Calculated properties

compound; case; method; remark; binding energy (positive if bound) relative to 2 separate atoms of interstitial F 5.1 Å into the GaN (Fermi level at the VBM of GaN) [eV]
V_N carrying 2 extra F atoms near the Al2O3/GaN(0001) heterointerface; 1.5 Å into the GaN from interface 1, the Ga face, (0001), of GaN against Al2O3; hybrid DFT (HSE06); "one site in one model; the defect moves or rebonds away from this site; includes a wider rearrangement of the stack; a lower state of another sort isn't counted; not checked against measurements"; 4.71